At the r2SCAN+rVV10 level, monoclinic (P21/c) ZrO2 with Sn on 6.25% of the cation sites and uncompensated vacancies on 3.12% of the O sites (stress-free, one quasi-random Zr30Sn2O62 cell) shows a density of 5.901 g/cm^3 and an effective polar phonon frequency of 336 cm-1.